DFT results

1. V2Ti2O7 (space group P-1, no. 2): DFT (r2SCAN) energy of formation -2.96 eV per atom